| crystal | space group | case | theory | remark | harmonic mean of the directional hole effective masses [m0] |
|---|---|---|---|---|---|
| trigonal PbSb2O6 | P-31m, no. 162 | - | LDA | - | 0.661 |
| orthorhombic PbZn3SSe3 | Pmm2, no. 25 | +1.5% uniaxial strain parallel to [010] | GGA-PBEsol | doubtful | 0.450 |